* monoclinic Ge2Ni2Pd(0 1 0) surface in Pm, 12.9 Å film: vdW-DF3-opt2 electron work function 4.93 eV
* monoclinic Pd4PtRh(0 0 1) surface in C2/m, 4.2 Å film: DFT (PBEsol) electron work function 5.40 eV
* Ta4Mn in I4/m, (100) surface, 10.8 Å film: DFT (r2SCAN) electron work function 3.95 eV
* monoclinic Ag2In5Sn(0 1 0) surface in Cm, 4.8 Å film: optB88-vdW electron work function 4.19 eV